When the (010) surface of Ti2Mo2CN [Imm2] (8.4 Å film) is calculated with PBEsol, the computed energy band gap is 0.0 eV.